{"compound": "beta-gallium oxide", "space_group": "C2/m", "system": "gallium-site beryllium paired with gallium-site zirconium, minimum-energy configuration at every charge state", "method": "hybrid DFT (HSE06)", "remark": "not checked against measurements", "relaxation volume (charge 0) [Å³]": -0.8, "slope of the formation energy with tensile biaxial strain in the (001) plane (charge 0) [meV/%]": -1, "slope of the formation energy with tensile strain under uniaxial stress along [100] (charge 0) [meV/%]": -6}
{"compound": "short-circuited Ru/wz-AlN/Ru heterostructure with all layers (0001)-oriented", "system": "8 cation planes thick, hcp Ru strained to fit the film, abrupt single-domain model, with 1/3 H added for each outermost cation at its top interface, polarized away from the top interface", "method": "r2SCAN+rVV10", "remark": "not checked against measurements; sensitive to the k-mesh; sensitive to the k-mesh in the reference capacitor", "shift of the top interface's electron barrier from the stoichiometric interface's [eV]": 0.06}
{"compound": "surface reaction SiF3_ads → SiF2_ads + F_ads on single-crystal Ir(100)", "method": "rev-vdW-DF2", "remark": "this method missed its lab check", "activation barrier from the adsorbed reactant [eV]": 1.23}
{"compound": "hydroxylated (111) surface of bixbyite-type Y2O3 with a bridging OH coverage of 3.1 nm⁻²", "system": "O atom (in CHO2; bonded to C, and to Y of the surface) of reacted HCOOH (split into CHO2 (on Y) and H (on O)), θ = 0.52 nm⁻²", "method": "r2SCAN ΔSCF on r2SCAN+rVV10 geometries", "remark": "its lab check passed, but had no case like this; other products may be lower", "core-level O 1s binding energy (from the vacuum level of the adsorbate-free surface, calibrated to one measured line) [eV]": 536.28, "core-level O 1s binding-energy shift (relative to the substrate's own line) [eV]": 3.39, "initial-state part of the O 1s shift (relative to the substrate's own line) [eV]": 1.97, "final-state (screening) part of the O 1s shift (relative to the substrate's own line) [eV]": 1.42}
{"compound": "amorphous In-Zn oxide (In:Zn = 1:3)", "system": "O atom (neighbours Zn at 1.86 Å (which has 3 O), Zn at 1.95 Å (4 O), Zn at 2.02 Å (4 O), Zn at 2.12 Å (5 O); 2.69 Å from the defect) at an O vacancy (charge +2; the missing O was bonded to 1 In and 3 Zn; nearest metals Zn at 2.2 Å, Zn at 2.4 Å, Zn at 2.4 Å, In at 2.6 Å and Zn at 3.1 Å)", "method": "r2SCAN with half a core hole", "remark": "such values missed their lab check; a learned potential made the glass", "shift of the onset of the O K-edge absorption (relative to the same atom without the defect) [eV]": -0.07, "shift of the centroid of the O K-edge absorption (relative to the same atom without the defect) [eV]": 0.52}
{"compound": "zincblende gallium arsenide", "space_group": "F-43m", "system": "arsenic antisite on the gallium site paired with gallium-site boron, charge +1, spin 1/2, about Cs symmetry, nucleus: As with 1 B at 2.14 Å and 3 Ga at 2.49 Å, 3.43 Å from the atom with the most spin", "method": "DD-PBE0 on HSE06 geometries", "quadrupole coupling eQVzz/h of ⁷⁵As [MHz]": 32.3, "net spin on the atom (in its Voronoi cell) [electrons]": 0.021}
{"compound": "non-crystalline SiO2 bearing 4.1 surface OH groups per nm²", "system": "reaction (O)2AlCl* + H2O → (O)2Al(OH)* + HCl (co-reactant's ligand exchange; following O-H* + AlCl3 → O-AlCl2* + HCl and then O-H* + O-AlCl2* → (O)2AlCl* + HCl; the grafted Al is bonded to two O and one OH of the surface), lateral cell size 1.45 nm²", "method": "HSE06-D3(BJ)//r2SCAN+rVV10", "remark": "not checked against measurements; one patch of a glass that a learned potential made", "reaction energy (from the separated reactants to the separated products) [eV]": 0.50, "reaction energy (from the separated reactants to the separated products, at the best site found) [eV]": 0.32, "reaction energy (from the separated reactants to the adsorbed products, before desorption) [eV]": 0.24, "desorption energy of the gaseous product [eV]": 0.27}
{"compound": "hexagonal La2O3", "space_group": "P-3m1", "system": "Al on La's site next to N on O's site, charge 0, spin 1/2, on the O site with 6 La at a mean 2.73 Å, about Cs symmetry, nucleus: O with 1 Al at 1.80 Å and 3 La at 2.55 to 2.66 Å, 3.2 Å from the atom with the most spin, mean of 2 alike", "method": "hybrid DFT (HSE06)", "remark": "this charge is never the stable one", "isotropic ¹⁷O hyperfine coupling a [MHz]": -4.40, "axial ¹⁷O hyperfine coupling b (A∥ = a + 2b) [MHz]": -2.94, "quadrupole coupling eQVzz/h of ¹⁷O [MHz]": -1.54, "field-gradient asymmetry η": 0.36, "net spin on the atom (in its Voronoi cell) [electrons]": 0.018, "net s spin on the atom (in its PAW sphere) [electrons]": 0.001}
{"compound": "β-Si3N4(0001) with 6.0 NH2/nm² and 6.0 NH/nm²", "system": "band of the antisymmetric N-H stretch of hydrogen-bonded NH2 bonded to Si (one mode per cell) at the reacting site after the step N-H* + N-Hf(NH2)3* → (N)2Hf(NH2)2* + NH3 (earlier: HfCl4 binds at N-H and loses Cl as HCl, then NH3 replaces the grafted group's Cl with NH2, releasing HCl (three times)), A_cell = 1.5 nm²", "method": "r2SCAN+rVV10", "remark": "not checked against measurements; the product may have lower forms", "infrared intensity (per cell, field normal to the surface) [km/mol]": 4.7}
{"compound": "cubic molybdenum", "space_group": "Im-3m", "system": "Re randomly substituted for Mo, 6.0 defects per 100 lattice sites, static lattice, directionally averaged", "method": "LDA + Kubo-Greenwood on PBEsol geometries", "remark": "spin-orbit coupling, which is left out, would probably raise it", "residual resistivity [μΩ cm]": 1.2, "residual resistivity per defect concentration [μΩ cm per % of sites]": 0.20}
{"compound": "wurtzite AlN", "space_group": "P63mc", "system": "Ca on Al's site next to Zr on Al's site, charge -1, spin 1/2, about Cs symmetry, nucleus: Zr with 5 N at 2.07 to 2.73 Å, part of the defect and with the most spin", "method": "hybrid DFT (HSE06)", "remark": "hardly checked against measurements for such a metal; much of the isotropic part may be the PAW potential's error; the isotropic part is numerically unsure by about 3 MHz; the orbital term is left out, and may be large; the isotropic part lacks core polarization", "principal ⁹¹Zr hyperfine value (smallest in size) [MHz]": 18.4, "principal ⁹¹Zr hyperfine value (middle in size) [MHz]": 43.7, "principal ⁹¹Zr hyperfine value (largest in size) [MHz]": 65.4}
{"compound": "hydroxylated monoclinic HfO2(-111), with 2.3 terminal OH, 2.3 bridging OH and 2.3 H2O per nm²", "system": "reaction O-H* + MgCp2 → O-Mg(C5H5)* + CpH (first ligand exchange), 1.31 nm² cell", "method": "ωB97M-V//r2SCAN+rVV10", "remark": "not checked against measurements", "reaction energy (from the separated reactants to the separated products) [eV]": -1.54, "reaction energy (from the separated reactants to the adsorbed products, before desorption) [eV]": -1.86, "desorption energy of the gaseous product [eV]": 0.32}
{"compound": "diamond cubic Si", "space_group": "Fd-3m", "system": "Bi on Si's site next to a vacancy of Si, charge 0, spin 1/2, about Cs symmetry, nucleus: Si with 3 Si at 2.34 to 2.36 Å, with the most spin, mean of 2 alike", "method": "DD-PBE0 on HSE06 geometries", "remark": "the ground state is unsure; may be spin-contaminated", "net spin on the atom (in its Voronoi cell) [electrons]": 0.389}
{"compound": "amorphous mixed oxide of indium, gallium and zinc in the atomic proportions 1:2:1", "system": "H atom (neighbours Zn at 1.61 Å (which has 4 O), Ga at 1.76 Å (3 O); nearest O at 2.53 and 2.68 Å) at an O vacancy holding one H (charge -1; as H on metal; the missing O was bonded to 2 Ga and 1 Zn; nearest metals Ga at 1.4 Å, Ga at 2.1 Å, Zn at 2.6 Å, Ga at 2.9 Å and Ga at 3.1 Å)", "method": "DFT (r2SCAN)", "remark": "such values missed their lab check, which had only other elements; a learned potential made the glass; it may ionize in a larger cell; metals trap two of the electrons, and in HSE06 such forms are almost never as stable as charge +1", "quadrupole coupling C_Q of ²H [MHz]": 0.077, "field-gradient asymmetry η": 0.15}
{"compound": "Sn on W's site in amorphous WSi2", "system": "mean over sites", "method": "RPBE on r2SCAN geometries", "remark": "not checked against measurements; a learned potential made the glass", "substitution energy (against bulk Sn and bulk W) [eV]": 2.48}
{"compound": "polar orthorhombic (Pca21) ZrO2 with Nd on 6.25% of the cation sites and compensating vacancies on 1.56% of the O sites", "system": "(111) film at -2% biaxial strain, one quasi-random Zr30Nd2O63 cell, uniform polarization reversal with oxygen crossing the cation planes, through Pbcm", "method": "DFT (LDA)", "remark": "not checked against measurements", "switching barrier [meV per formula unit]": 117.5, "energy of the reversed state relative to the start, with the dopants left in place [meV per formula unit]": 10.3, "spontaneous polarization (half the charge switched along c) [μC/cm²]": 69.2}
{"compound": "Ge(110) surface with Cl termination", "system": "reaction BH3(g) + Cl* → BH2* + HCl(g) (exchange with a surface group; the two bonds swap partners) at a surface Ge atom, lateral cell area of 1.36 nm²", "method": "r2SCAN+rVV10", "remark": "includes the strain of a crowded layer", "zero-point correction to the adsorption energy before reaction [eV]": 0.08, "zero-point correction to the reaction energy (from the separated reactants to the separated products) [eV]": 0.04}
{"compound": "reaction SiHCl3* → SiCl3* + H* on Ni/Si-terminated NiSi(111) precovered with 1.9 (EtCp) per nm²", "system": "lateral cell area: 1.54 nm²", "method": "harmonic transition-state theory on rev-vdW-DF2", "remark": "this method missed its lab check on clean surfaces' barriers; the saddle is mainly another motion than the bond's breaking; may be too fast, as any rise to the separated fragments isn't counted", "log10 of the forward rate constant in s⁻¹ (200 °C)": 9.0, "log10 of the forward rate constant in s⁻¹ (300 °C)": 9.5, "log10 of the forward rate constant in s⁻¹ (400 °C)": 9.9}
{"compound": "amorphous mixed oxide of indium, gallium and zinc in the atomic proportions 3:2:1", "system": "O atom (bonded to 3 In and 1 Ga; 2.88 Å from the defect) at an O vacancy holding two H (charge 0; as two H on metals; the missing O was bonded to 1 In and 2 Ga; nearest metals Ga at 2.1 Å, In at 2.1 Å, Ga at 2.4 Å, Ga at 3.2 Å and In at 3.7 Å)", "method": "DFT (r2SCAN)", "remark": "such values missed their lab check; a learned potential made the glass", "quadrupole coupling C_Q of ¹⁷O [MHz]": 1.94, "field-gradient asymmetry η": 0.65}
{"compound": "solid Ga2(C5H4N)2(Me)4 (C5H4N has SMILES [c-]1ccccn1)", "system": "disordered molecular crystal modeled as ordered, space group C2/c, 4 formula units in the primitive cell", "method": "rev-vdW-DF2", "remark": "this method missed its lab check on differences between like compounds; melting and decomposition are ignored; this method overstates metal-organics' vapor pressures, on average over tenfold; this functional's sublimation energies depend on the pseudopotentials", "log10 of the vapor pressure in Pa (25 °C)": -3.6, "log10 of the vapor pressure in Pa (100 °C)": 0.5, "log10 of the vapor pressure in Pa (150 °C)": 2.3, "log10 of the vapor pressure in Pa (200 °C)": 3.8, "sublimation temperature at a vapor pressure of 1 Torr [K]": 417}
{"compound": "amorphous Ga-Zn oxide (Ga:Zn = 5:1)", "system": "O atom (bonded to 3 Ga; 3.70 Å from the defect) at interstitial H (charge +1; as a hydroxyl; nearest metals Ga at 2.4 Å, Zn at 2.5 Å, Ga at 3.0 Å, Ga at 3.1 Å and Ga at 3.2 Å)", "method": "LAK on r2SCAN geometries", "remark": "such values missed their lab check; a learned potential made the glass", "quadrupole coupling C_Q of ¹⁷O [MHz]": 5.92}
{"compound": "α-Al2O3", "space_group": "R-3c", "system": "As on O's site, net spin 0 μB at charge +3 and 1 μB at charge +2, in a metastable form at charge +3", "method": "HISS", "remark": "it has rearranged away from the named sites; one charge is never the lowest (negative U); from an extrapolated curve; such barriers missed their lab check, and real ones can be far lower", "classical capture barrier from the configuration-coordinate curves (electron capture at charge +3) [eV]": 2.16}
{"compound": "outward hopping of O atoms at the NiAl(110) surface with Al/Ni termination", "system": "subsurface (up to 2.15 Å deep) → surface, most stable site of each, for the weakest-bound O at 5.7 atoms/nm² (4/cell), others still adsorbed", "method": "BEEF-vdW on rescaled rev-vdW-DF2 geometries", "remark": "not checked against measurements; the saddle leads to a state with another adatom moved; not the effective barrier, as the route passes a lower minimum that would trap the atom", "energy of the saddle point relative to the starting site (without zero-point energy) [eV]": 0.39}
{"compound": "bare amorphous InGaZnO4", "system": "one impact of a neutral 35 eV Ar atom, incident along the normal, aimed at a point 0.1 Å from the middle of the widest gap between the top atoms, on a line that passes 1.13 Å from O 1.8 Å below the top and 1.83 Å from Zn 2.4 Å below the top, slab at 0 K, depths below the host's highest atom, negative above it", "method": "r2SCAN molecular dynamics", "remark": "one trajectory, not a mean; a learned potential made the glass", "gain in potential energy (at 35.4 fs) [eV]": 8.40, "gain in potential energy (at 42.7 fs) [eV]": 9.07, "gain in potential energy (at 65.2 fs) [eV]": 19.11, "gain in potential energy (at 83.4 fs) [eV]": 13.54, "gain in potential energy (at 181.5 fs) [eV]": 19.06, "gain in potential energy (at 261.7 fs) [eV]": 16.19}